We ran r²SCAN ΔSCF on an O atom (neighbours Ga at 1.83 Å (which has 4 O), Zn at 1.92 Å (4 O), Zn at 1.93 Å (4 O)) in a-InGaZnO4 model prepared by cooling at 3 K/ps (pristine, quenched model 1) (remark: not checked against measurements; a learned potential made the glass) and found that its core-level O 1s binding-energy shift (relative to its element's mean in the defect-free film) is -0.18 eV.